Simulation summary

| Formula | Case | Method | Remark | Result |
|---|---|---|---|---|
| amorphous HfO₂ surface bearing 6.7 OH groups per nm² | reaction O-H* + HfCpCl3 → O-HfCl3* + CpH (HfCpCl3 = trichloro(cyclopentadienyl)hafnium) at a full inhibitor layer of butanethiol (bound by BuSH + OH* → C4H9S* + H2O; 3.3 per nm²), cell footprint 1.19 nm² | optB88-vdW//r2SCAN+rVV10 | not checked against measurements; an unconfirmed saddle; one patch of a glass that a learned potential made | TS energy relative to separated reactants 0.62 eV; transition-state energy relative to the adsorbed state 2.07 eV; ETS(inhibited) − ETS(uninhibited), each at its best site 1.79 eV |
| amorphous MoO₃ with 4.1 × 10¹⁴ OH/cm² (model of Mo native oxide) | reaction O-H* + Ru(tmm)(CO)3 → O-Ru(CO)3(tmm·H)* (Ru(tmm)(CO)3 = tricarbonyl(trimethylenemethane)ruthenium) at a full inhibitor layer of butanethiol (bound by BuSH + OH* → C4H9S* + H2O; 4.1 per nm²), less one molecule per cell,, cell footprint 1.46 nm² | r2SCAN+rVV10 | not checked against measurements; from a constrained structure, not a true saddle; one patch of a glass that a learned potential made | TS energy relative to separated reactants 0.93 eV; transition-state energy relative to the adsorbed state 1.71 eV; ETS(inhibited) − ETS(uninhibited), each at its best site 0.88 eV |
| amorphous SiO2 with 4.1 OH per nm² | (tert-butylimido)tris(dimethylamido)tantalum adsorbed on a full inhibitor layer of (dimethylamino)trimethylsilane (bound by SiMe3(NMe2) + H* → SiC3H9* + C2H7N; 2.8 per nm²), less one molecule per cell,, 1.45 nm² cell | rev-vdW-DF2//r2SCAN+rVV10 | not checked against measurements; one patch of a glass that a learned potential made; the slab has a lower form | ΔE_ads for the molecularly adsorbed state (negative = stable) -0.69 eV |
| bare Ru(0001) | reaction Hf(NMe2)4 → Hf(NMe2)3* + NMe2* (Hf(NMe2)4 = tetrakis(dimethylamido)hafnium) at a full inhibitor layer of butyltrihydroxysilane (bound by Si(nBu)(OH)3 → SiC4H11O3* + ½ H2; 5.1 per nm²), less one molecule per cell,, 1.57 nm² cell, gas at 10 Pa | transition-state theory on rev-vdW-DF2//r2SCAN+rVV10 | not checked against measurements; from a constrained structure, not a true saddle; the final products' energy is unknown; the reference layer relaxed to a lower form; with estimated vibrations | log10 of the net rate per site in s⁻¹ at 150 °C, ignoring competing reactions -51.5; log10 of the net rate per site in s⁻¹ at 250 °C, ignoring competing reactions -43.0; log10 of the net rate per site in s⁻¹ at 350 °C, ignoring competing reactions -37.1 |
| bare TiN(100) | reaction MoCl5 → MoCl4* + Cl* at a full inhibitor layer of 1,2-ethanedithiol (bound by ethanedithiol → C2H5S2* + ½ H2; 3.4 per nm²), 1.78 nm² cell | r2SCAN+rVV10 | not checked against measurements; other bonds change too; the inhibitors move aside, over an unknown barrier; the reference layer relaxed to a lower form; the top may be a constrained point on the way into the layer | TS energy relative to separated reactants -1.57 eV; ETS(inhibited) − ETS(uninhibited), each at its best site 4.06 eV |
| bare W(110) | reaction Hf(OtBu)4 → Hf(OtBu)3* + OtBu* (Hf(OtBu)4 = tetrakis(tert-butoxo)hafnium) at a full inhibitor layer of butanethiol (bound by BuSH → C4H9S* + ½ H2; 6.1 per nm²), less one molecule per cell,, 1.48 nm² cell, gas at 10 Pa | transition-state theory on optB88-vdW//r2SCAN+rVV10 | not checked against measurements; a surface atom is drawn up, over an unknown barrier; from a constrained structure, not a true saddle; the reference layer relaxed to a lower form; with estimated vibrations | log10 of the rate constant from the adsorbed state in s⁻¹ at 250 °C -53.1 |
| bare (111) face of platinum | reaction C4H10O3P* + H2O → BuPO3H2 + OH* at a full inhibitor layer of butylphosphonic acid (bound by BuPO3H2 → PC4H10O3* + ½ H2; 4.8 per nm²), cell footprint 1.67 nm² | r2SCAN+rVV10 | this method missed its lab check on layers' densities and losses; other bonds change too | ΔE, separated reactants → separated products 2.48 eV; desorption energy of the gaseous by-product 1.80 eV |
| amorphous Si3N4 with 4.3 NH2 and 4.3 NH per nm² | reaction N-H* + Ru(dmpd)2 → N-Ru(dmpd)* + Hdmpd (Ru(dmpd)2 = bis(2,4-dimethylpentadienyl)ruthenium), 1.16 nm² cell, gas at 10 Pa | transition-state theory on r2SCAN+rVV10 | this method missed its lab check on sticking probabilities; an upper limit; its edge-sharing tetrahedra may be unusually reactive; one patch of a glass that a learned potential made; the slab has a lower form | log10 of the net rate per site in s⁻¹ at 150 °C, ignoring competing reactions -5.3; log10 of the net rate per site in s⁻¹ at 250 °C, ignoring competing reactions -4.7 |
| bare (111) face of copper | reaction Ru(tmm)(CO)3 → Ru(tmm)(CO)2* + CO* (Ru(tmm)(CO)3 = tricarbonyl(trimethylenemethane)ruthenium) at a full inhibitor layer of 1,3-dimethylimidazol-2-ylidene (bound by IMe → C5H7N2* + ½ H2; 3.4 per nm²), surface cell area 1.48 nm², p = 10 Pa | transition-state theory on optB88-vdW//r2SCAN+rVV10 | not checked against measurements; an unconfirmed saddle; with estimated vibrations | log10 of the rate constant from the adsorbed state in s⁻¹ at 250 °C -2.9; log10 of the back-reaction rate constant in s⁻¹ at 250 °C -0.2 |
| bare TaN(100), cubic phase, distorted | pyridine adsorbed, cell footprint 1.54 nm² | RPBE//r2SCAN+rVV10 | not checked against measurements; a structure isn't fully relaxed; its electronic state is in doubt; the ideal slab's distortion is peculiar to this cell | ΔE_ads for the molecularly adsorbed state (negative = stable) -0.58 eV |
| amorphous Al2O3 with 7.2 OH per nm² | reaction O-[C3H9Si]* + ZnEt2 → O-ZnEt* + [C3H9Si]Et (ZnEt2 = diethylzinc) at a full inhibitor layer of (dimethylamino)trimethylsilane (bound by SiMe3(NMe2) + H* → SiC3H9* + C2H7N; 2.7 per nm²), 1.11 nm² cell, gas at 10 Pa | transition-state theory on r2SCAN+rVV10 | not checked against measurements; one patch of a glass that a learned potential made; the slab has a lower form; with estimated vibrations | log10 of the net rate per site in s⁻¹ at 150 °C, ignoring competing reactions -15.0; log10 of the net rate per site in s⁻¹ at 250 °C, ignoring competing reactions -12.3; log10 of the net rate per site in s⁻¹ at 350 °C, ignoring competing reactions -10.4 |
| Ge(100)-(2×1):H with one H per dimer atom | reaction HfCl4 → HfCl3* + Cl*, surface cell area 1.28 nm², p = 10 Pa | transition-state theory on optB88-vdW//r2SCAN+rVV10 | r2SCAN+rVV10 missed its lab check on sticking probabilities; the product can fall back, so it assumes a further step that takes 1 s; with estimated vibrations | log10 of the net rate per site in s⁻¹ at 150 °C, ignoring competing reactions -19.4; log10 of the net rate per site in s⁻¹ at 250 °C, ignoring competing reactions -18.3; log10 of the net rate per site in s⁻¹ at 350 °C, ignoring competing reactions -17.5; log10 of the net rate per site in s⁻¹ at 450 °C, ignoring competing reactions -16.9 |
| native oxide of Co metal (wurtzite CoO(0001) model, 5.7 bridging OH groups per nm²) | reaction O-H* + Ru(tmm)(CO)3 → O-Ru(CO)3(tmm·H)* (Ru(tmm)(CO)3 = tricarbonyl(trimethylenemethane)ruthenium) at a full inhibitor layer of 3-hexyne (bound by hexyne + H* → C6H11*; 2.8 per nm²), less one molecule per cell,, surface cell area 1.40 nm², p = 10 Pa | transition-state theory on rev-vdW-DF2//r2SCAN+rVV10 | not checked against measurements; this method nearly closes the oxide's gap; with estimated vibrations | log10 of the rate constant from the adsorbed state in s⁻¹ at 250 °C 1.0 |
| model ruthenium native oxide, disordered RuO₂ on Ru(0001), OH density 3.8 per nm² | reaction O-H* + MoO2Br2 → O-MoO2Br* + HBr, surface cell area 1.57 nm², p = 10 Pa | transition-state theory on r2SCAN+rVV10 | this method missed its lab check on sticking probabilities; one patch of a glass that a learned potential made; the product isn't quite the equation's | log10 of the back-reaction rate constant in s⁻¹ at 250 °C 12.0 |
| bare Mo(110) | MoO2Cl2 adsorbed on a full inhibitor layer of iodoethane (bound by EtI → C2H5* + I*; 2.6 per nm²), 1.54 nm² cell | optB88-vdW//r2SCAN+rVV10 | not checked against measurements; the inhibitors move aside, over an unknown barrier | ΔE_ads for the molecularly adsorbed state (negative = stable) -2.54 eV |
| W-terminated WC(0001), bare | bis(cyclopentadienyl)ruthenium adsorbed, surface cell area 0.88 nm², p = 10 Pa | transition-state theory on optB88-vdW//r2SCAN+rVV10 | not checked against measurements; a lower, reacted state exists; the adsorbed molecule has a nearly broken bond | log10 θeq of the intact molecule at 250 °C, neglecting reactions 0.0 |